Calculated properties

HSE06 on r2SCAN geometries run on amorphous-phase InGaZnO4, O atom (bonded to 1 Ga and 3 Zn at 1.86 to 2.03 Å), quenched, defect-free, sample ID 7 (remark: such values missed their lab check; a learned potential made the glass) finished: quadrupole coupling C_Q of ¹⁷O = -2.80 MHz